{"compound": "HfZrRe₄", "space_group": "F-43m", "method": "PET-OMat-S (machine-learned potential)", "enthalpy of formation [eV per atom]": -0.34}
{"compound": "CaY2Zn2Au", "space_group": "I4mm", "method": "r²SCAN+D3(BJ)-ATM", "enthalpy of formation [eV per atom]": -0.53}
{"compound": "Ta₂WCN₂", "space_group": "Pm", "method": "r²SCAN+SOC", "enthalpy of formation [eV per atom]": -0.75}
{"compound": "BaIr2Sb2", "space_group": "I4/mmm", "method": "LDA", "enthalpy of formation [eV per atom]": -0.37}
{"compound": "YHfPdCu", "space_group": "F-43m", "method": "SevenNet-0 (machine-learned potential)", "enthalpy of formation [eV per atom]": -0.39}
{"compound": "In₂AlBSb₄", "space_group": "Amm2", "method": "PET-OMat-S (machine-learned potential)", "enthalpy of formation [eV per atom]": 0.15}
{"compound": "Co₂Ga₂Ge", "space_group": "P-3m1", "method": "SevenNet-0 (machine-learned potential)", "enthalpy of formation [eV per atom]": -0.30}
{"compound": "TaNbAsP₃", "space_group": "Cm", "method": "SOGGA", "enthalpy of formation [eV per atom]": -0.74}